With r²SCAN, we obtain for rhombohedral Ba1 Cu1 Pd4 Sb2 (R-3m, no. 166) a 5d-projected local density of states at the Fermi level per eV per barium atom of 0.48, a 4d-projected local density of states at the Fermi level per eV per palladium atom of 0.43, a 3d-projected local density of states at the Fermi level per eV per copper atom of 0.20, a 5s-projected local density of states at the Fermi level per eV per antimony atom of 0.060 and a 5p-projected local density of states at the Fermi level per eV per antimony atom of 0.84.
Calculations on tetragonal B4 Co4 La1 Y1 (P4/mmm, no. 123) with r²SCAN yield a 5d-projected local density of states at the Fermi level per eV per lanthanum atom of 0.59, a 4f-projected local density of states at the Fermi level per eV per lanthanum atom of 0.11, a 4d-projected local density of states at the Fermi level per eV per yttrium atom of 0.46, a 3d-projected local density of states at the Fermi level per eV per cobalt atom of 0.44 and a 2p-projected local density of states at the Fermi level per eV per boron atom of 0.17.
Calculations on tetragonal Al3 Mo4 (I4/mmm, no. 139) with r²SCAN yield a 4d-projected local density of states at the Fermi level per eV per molybdenum atom of 0.75 and a 3p-projected local density of states at the Fermi level per eV per aluminum atom of 0.079.
Calculations on rhombohedral Rh3 Y4 (R-3m, no. 166) with r²SCAN yield a 4d-projected local density of states at the Fermi level per eV per yttrium atom of 0.50 and a 4d-projected local density of states at the Fermi level per eV per rhodium atom of 0.14.
With r²SCAN, we obtain for tetragonal Ag1 Al1 Y2 (P4/mmm, no. 123) a 4d-projected local density of states at the Fermi level per eV per yttrium atom of 0.75, a 4d-projected local density of states at the Fermi level per eV per silver atom of 0.071 and a 3p-projected local density of states at the Fermi level per eV per aluminum atom of 0.33.
With r²SCAN, we obtain for rhombohedral Au2 Pd1 Sc4 Zn1 (R-3m, no. 166) a 3d-projected local density of states at the Fermi level per eV per scandium atom of 0.77, a 4d-projected local density of states at the Fermi level per eV per palladium atom of 0.15, a 5d-projected local density of states at the Fermi level per eV per gold atom of 0.087 and a 3d-projected local density of states at the Fermi level per eV per zinc atom of 0.013.
Calculations on monoclinic La6 Se5 (C2/m, no. 12) with r²SCAN+rVV10 yield a 5d-projected local density of states at the Fermi level per eV per lanthanum atom of 0.83, a 4f-projected local density of states at the Fermi level per eV per lanthanum atom of 0.16 and a 4p-projected local density of states at the Fermi level per eV per selenium atom of 0.060.
Calculations on monoclinic Pd1 Sn3 Sr2 (Cm, no. 8) with r²SCAN yield a 4d-projected local density of states at the Fermi level per eV per strontium atom of 0.19, a 4d-projected local density of states at the Fermi level per eV per palladium atom of 0.14, a 5s-projected local density of states at the Fermi level per eV per tin atom of 0.040 and a 5p-projected local density of states at the Fermi level per eV per tin atom of 0.28.
With r²SCAN, we obtain for hexagonal Ca1 P1 Pt1 (P-6m2, no. 187) a 3d-projected local density of states at the Fermi level per eV per calcium atom of 0.20, a 5d-projected local density of states at the Fermi level per eV per platinum atom of 0.37 and a 3p-projected local density of states at the Fermi level per eV per phosphorus atom of 0.50.
With r²SCAN, we obtain for orthorhombic ordered Ta1.5Nb1.5Sb (Pmm2, no. 25) a 5d-projected local density of states at the Fermi level per eV per tantalum atom of 0.38, a 4d-projected local density of states at the Fermi level per eV per niobium atom of 0.39, a 5s-projected local density of states at the Fermi level per eV per antimony atom of 0.004 and a 5p-projected local density of states at the Fermi level per eV per antimony atom of 0.022.
Calculations on orthorhombic As1 Ga2 Sc5 (Amm2, no. 38) with r²SCAN yield a 3d-projected local density of states at the Fermi level per eV per scandium atom of 0.75, a 4s-projected local density of states at the Fermi level per eV per gallium atom of 0.006, a 4p-projected local density of states at the Fermi level per eV per gallium atom of 0.27, a 4s-projected local density of states at the Fermi level per eV per arsenic atom of 0.004 and a 4p-projected local density of states at the Fermi level per eV per arsenic atom of 0.044.
Calculations on rhombohedral Pt2 Se1 Te2 (R-3m, no. 166) with r²SCAN+rVV10 yield a 5d-projected local density of states at the Fermi level per eV per platinum atom of 0.18, a 5s-projected local density of states at the Fermi level per eV per tellurium atom of 0.015, a 5p-projected local density of states at the Fermi level per eV per tellurium atom of 0.35 and a 4p-projected local density of states at the Fermi level per eV per selenium atom of 0.13.
Calculations on hexagonal La5 P1 Pb3 (P63/mcm, no. 193) with r²SCAN yield a 5d-projected local density of states at the Fermi level per eV per lanthanum atom of 0.22, a 4f-projected local density of states at the Fermi level per eV per lanthanum atom of 0.012, a 6s-projected local density of states at the Fermi level per eV per lead atom of 0.003, a 6p-projected local density of states at the Fermi level per eV per lead atom of 0.059 and a 3p-projected local density of states at the Fermi level per eV per phosphorus atom of 0.018.
Calculations on full-Heusler Co2TiSi with r²SCAN yield a 3d-projected local density of states at the Fermi level per eV per cobalt atom of 0.15, a 3d-projected local density of states at the Fermi level per eV per titanium atom of 0.34 and a 3p-projected local density of states at the Fermi level per eV per silicon atom of 0.092.
With r²SCAN, we obtain for tetragonal Bi1 Sn1 Sr4 (P4/mmm, no. 123) a 4d-projected local density of states at the Fermi level per eV per strontium atom of 0.52, a 5s-projected local density of states at the Fermi level per eV per tin atom of 0.035, a 5p-projected local density of states at the Fermi level per eV per tin atom of 0.067, a 6s-projected local density of states at the Fermi level per eV per bismuth atom of 0.025 and a 6p-projected local density of states at the Fermi level per eV per bismuth atom of 0.026.
Calculations on hexagonal Au7 Ca3 Sn3 (P63/m, no. 176) with r²SCAN yield a 3d-projected local density of states at the Fermi level per eV per calcium atom of 0.37, a 5d-projected local density of states at the Fermi level per eV per gold atom of 0.093, a 5s-projected local density of states at the Fermi level per eV per tin atom of 0.047 and a 5p-projected local density of states at the Fermi level per eV per tin atom of 0.75.